Computed values

Compound & Space group & Case & Functional & Remark & Result \\
\hline
Cu3Al & Pmmn, orthorhombic & antisite aluminum on the copper sublattice, the 2b Cu site, with the a axis shorter than b & PBEsol + defect scattering theory & not checked against measurements & orientationally averaged specific residual resistivity (dilute limit) 2.39 μΩ cm per at.% \\
regular Hf-O bonding site near the all-amorphous interface of HfO2 on In3GaZn2O8 & - & 1.7 Å into the amorphous HfO2 from interface 1, total charge 0, reaction: among the atoms of Hf-O + H2, a step that breaks Zn-O and H-H and forms In-H, Zn-O and O-H & r²SCAN & one path at one site in one model; a more direct path may be much lower; only H's modes are counted; not checked against measurements & change in forward barrier height due to zero-point energy, for hydrogen -0.035 eV; ΔE_ZPE‡ (forward, D) -0.025 eV; ZPE(transition state) − ZPE(final state) for hydrogen -0.091 eV; ΔZPE‡_rev (D) -0.064 eV; change in reaction energy due to zero-point energy, for hydrogen 0.056 eV; ZPE(final state) − ZPE(initial state), D isotope 0.039 eV \\